{"formula": "tetragonal indium gallium aluminum antimonide (InGaAl2Sb4)", "sg": "I-4", "xc": "HSE06", "mean atomic volume [Å^3/atom]": 30.6}
{"formula": "ScTiInAl", "sg": "I4/mmm", "xc": "HSE06", "lowest zone-center optical phonon frequency (negative if imaginary) [cm-1]": 110.5}
{"formula": "tetragonal intermetallic ZnMoPt6", "sg": "P4/mmm", "xc": "PBEsol", "bulk modulus [GPa]": 267}
{"formula": "In3Ga2P4Sb", "sg": "R3m", "xc": "r²SCAN", "mean atomic volume [Å^3/atom]": 25.2}
{"formula": "monoclinic N1 O1 Sb1", "sg": "Cc", "case": "+1% isotropic strain within the (001) plane", "xc": "BEEF-vdW", "remark": "without LO-TO splitting", "maximum zone-center phonon frequency (no LO-TO splitting) [cm-1]": 812}
{"formula": "Fr2MoCuI6", "sg": "Fm-3m", "xc": "PBEsol", "remark": "not the ground state", "magnetization M [μ_B/atom]": 0.30}
{"formula": "tetragonal Rb4 S1 Se1", "sg": "P4/mmm", "case": "-1% isotropic strain within the (001) plane", "xc": "r²SCAN", "lowest zone-center optical phonon frequency (negative if imaginary) [cm-1]": 50.62, "ε∞ (isotropic average)": 3.052, "directionally averaged long-wavelength refractive index": 1.747, "Δn (ne − no)": 0.002}
{"formula": "LaRuSi3", "sg": "Fmm2", "xc": "SOGGA", "density of electronic states g(E) within roughly 0.4 eV on either side of the Fermi level [states/eV per atom]": 0.378}
{"formula": "tetragonal Ge2 Hf2 S1 Se1", "sg": "P4mm", "xc": "PET-OMAD-S (machine-learned potential)", "mean atomic volume [Å^3/atom]": 17.6}
{"formula": "monoclinic N1 Sb1 Se1", "sg": "P21/c", "xc": "HSE06+D3(BJ)", "remark": "doubtful: the cell isn't fully relaxed", "mean atomic volume [Å^3/atom]": 30.4}
{"formula": "tetragonal scandium gold copper boride (Sc2Au4Cu2B)", "sg": "I4/mmm", "xc": "r2SCAN+SOC", "density of electronic states g(E) within roughly 0.2 eV on either side of the Fermi level [states/eV per atom]": 0.428}
{"formula": "rhombohedral Al1 B4 N5", "sg": "R3m", "case": "-0.5% isotropic strain within the (0001) plane", "xc": "r²SCAN", "remark": "without LO-TO splitting", "maximum zone-center phonon frequency (no LO-TO splitting) [cm-1]": 1269}
{"formula": "monoclinic barium strontium zinc telluride (BaSr2ZnTe4)", "sg": "P2/m", "xc": "r²SCAN", "average electron effective mass [m_0]": 0.16}
{"formula": "CsHO", "sg": "Cmc21", "case": "-3% biaxial strain in the (001) plane", "xc": "AK13", "computed direct gap Eg,dir [eV]": 6.137}
{"formula": "Si2C", "sg": "I-4m2", "case": "on the lattice of Ge2C", "xc": "HSE06", "computed VBM–CBM gap [eV]": 0.77}
{"formula": "tetragonal intermetallic AgGaSn2", "sg": "P4/mmm", "xc": "r2SCAN+rVV10+SOC", "density of electronic states g(E) within roughly 0.2 eV on either side of the Fermi level [states/eV per atom]": 0.355}